First-principles data

pristine Ru(10-10), HfCl4 adsorbed, 0.92 nm² periodic slab model | optB88-vdW//r2SCAN+rVV10 (remark: not checked against measurements; its electronic state is in doubt; r2SCAN+rVV10's magnetism here may be an artefact) | E_ads of the molecule (negative = bound): -3.86 eV